Mo2V2S7Se [P3m1], neutral S vacancy (site 6 of 7), 36-atom cell, from the pure elements; r²SCAN+D3(BJ); formation energy: 3.37 eV